Simulation summary

According to r2SCAN meta-GGA, orthorhombic B1 Be3 Nb3 in Imm2, #44 has a formation energy from the elements of -0.4 eV atom⁻¹.